DFT results

α-quartz silica (space group P3₂21), potassium interstitial next to a gallium-on-silicon substitution, in its lowest form at each charge by r²SCAN (remark: depends on the cell's size; not checked against measurements) -> ΔV_rel (q = +1, E_F = E_V) 41.5 Å3, relaxation volume at charge +1, Fermi level at the bottom of the conduction band 56.5 Å3